According to DFT (r2SCAN), interstitial Ga in wurtzite GaN (P63mc) (in its lowest form at each charge) (remark: not checked against measurements) has a transition level above valence band (+2/+1) of 1.48 eV, a pressure coefficient of the transition level's height above the valence band (+2/+1) of 9 meV/GPa and a pressure coefficient of the transition level's depth below the conduction band (+2/+1) of 26 meV/GPa.
According to DD-r²SCAN, N on O's site in monoclinic ZrO2 (P21/c) (in its lowest form at each charge) (remark: its two charges lie on unlike sites or axes; not checked against measurements) has a transition level above valence band (+2/-1) of 2.18 eV, a pressure coefficient of the transition level's height above the valence band (+2/-1) of 1 meV/GPa and a pressure coefficient of the transition level's depth below the conduction band (+2/-1) of 1 meV/GPa.
At the hybrid DFT (HSE06) level, a vacancy of O next to a vacancy of O in beta-Ga2O3 (C2/m) (on the O site with 3 Ga neighbours at a mean 1.87 Å and the O site with 3 Ga neighbours at a mean 1.87 Å, net spin 1 μB at charge +1 and 0 μB at charge 0, in a metastable form at charge +1) (remark: one charge is never the lowest (negative U)) shows a transition level above valence band (+1/0) of 1.92 eV and a transition level below conduction band (+1/0) of 2.29 eV.
According to DD-RSH-CAM, Na_B in zinc-blende BAs (remark: a charge may not be stable) has a transition level above valence band (-1/-2) of 1.50 eV and a transition level below conduction band (-1/-2) of 0.30 eV.
At the G₀W₀@r²SCAN + r²SCAN relaxation energies level, Ni_Hf in monoclinic HfO₂ (remark: less sure for a partly filled d or f shell; the host's gap may be too narrow; not converged with the cell's size; not checked against measurements) shows a transition level above valence band (0/-1) of 1.61 eV.
At the DFT (r2SCAN) level, Si_Ga–Va_O in ZnGaInO₄ (P2/m, monoclinic) (cations ordered, O site, first shell of 1 Ga + 3 In with mean distance 2.15 Å, m_tot = 1 μB at q = +2 and 0 μB at q = +1, metastable (not lowest-energy) state at q = +1) (remark: one charge is never the lowest (negative U); the pair isn't bound at some charges; this method missed its lab check) shows a transition level above valence band (+2/+1) of 1.69 eV and a transition level below conduction band (+2/+1) of 0.10 eV.
At the DD-RSH-CAM level, Au on Ti's site in rutile TiO2 (P42/mnm) (remark: spin-orbit coupling matters here, and is left out; less sure for a partly filled d or f shell) shows a transition level above valence band (+1/-1) of 1.83 eV, a transition level below conduction band (+1/-1) of 2.25 eV, a transition level above valence band (-1/-2) of 2.41 eV, a transition level below conduction band (-1/-2) of 1.66 eV, a transition level above valence band (-2/-3) of 2.86 eV and a transition level below conduction band (-2/-3) of 1.21 eV.
According to dielectric-dependent range-separated hybrid r²SCAN, Na atom occupying the B lattice site of a freestanding h-BN single layer (remark: such values missed their lab check) has a transition level above valence band (+1/0) of 1.29 eV, a transition level relative to the vacuum level (+1/0) of -6.55 eV, a transition level above valence band (0/-1) of 4.59 eV, a transition level relative to the vacuum level (0/-1) of -3.25 eV, a transition level above valence band (-1/-2) of 6.76 eV and a transition level relative to the vacuum level (-1/-2) of -1.08 eV.